Calculated properties

formula, space group, case, theory, remark, ΔE_f [eV]
Na₃OPS₃, Cmc2₁, "neutral interstitial oxygen, 32-atom cell, from the pure elements", DFT-HSE06, -, -0.9
Pd2Se3, R-3c, "neutral Pd vacancy, 30-atom cell, Se-rich", DFT-HSE06, doubtful: it includes the strain energy of another functional's geometry, 0.7
AlInSe₃, Cmc2₁, "neutral indium-on-aluminum antisite defect, 30-atom cell, from the pure elements", r2SCAN+D4, doubtful: it includes the strain energy of another functional's geometry, 0.9
FeSSe, P2₁3, "neutral selenium vacancy defect, 24-atom cell, from the pure elements", rMS-RPBEl, doubtful: it includes the strain energy of another functional's geometry, 3.6